First-principles data

Crystal, Case, Theory, Remark, Base-10 logarithm of the per-site reverse rate constant in s⁻¹ at 300 °C and unit coverages
reaction Ir(EtCp)(cod)* → Ir(cyclo[C(CH2CH2)CHCHCHCH])(cod)* + H* on Ir(100), "cod: 1,5-cyclooctadiene", harmonic transition-state theory on rev-vdW-DF2, "this method missed its lab check on barriers; an adsorbate's ring lies on the surface, and has nearly left its metal", -19.7